La8P3OSe4 [R-3m, #166] by r2SCAN+rVV10 → electronic density of states at the Fermi level N(EF) 0.38 per eV per atom